First-principles data

Calculations on monoclinic ordered Cd0.625Hg0.375Te [#8] with GGA-PBE yield a formation enthalpy of -0.34 eV atom⁻¹.